Nb4C3N [Cmmm] by LDA => average DOS within approximately ±0.2 eV of the Fermi level 0.308 states/eV per atom
GaScN2 [R-3m], +2.4% uniaxial strain parallel to [11-20] by PBEsol on HSE06 bands with spin–orbit coupling (remark: doubtful: the k-mesh, or the interpolation on it, may be too coarse) => directionally averaged electron mobility at room temperature 189.0 cm² V⁻¹ s⁻¹, electron mobility along the stress direction at room temperature 185.3 cm² V⁻¹ s⁻¹, average electron mobility perpendicular to the stress at room temperature 190.8 cm² V⁻¹ s⁻¹, hole mobility at room temperature averaged over x, y and z 75.45 cm² V⁻¹ s⁻¹, μ_h along the stress axis at room temperature 30.43 cm² V⁻¹ s⁻¹, average hole mobility perpendicular to the stress at room temperature 97.95 cm² V⁻¹ s⁻¹
CaN2Cl2 [C2/m], +2.4% biaxial strain in the (001) plane, other dimensions held by MACE-MPA-0+D3(BJ) (machine-learned potential) => lowest Γ-point phonon frequency excluding acoustic modes (imaginary reported as negative) 54.93 1/cm
Al2In3P3As2 [Imm2], ε_biax = +2% in the (001) plane by GFN1-xTB (tight binding) => average volume per atom 24.8 Å³ per atom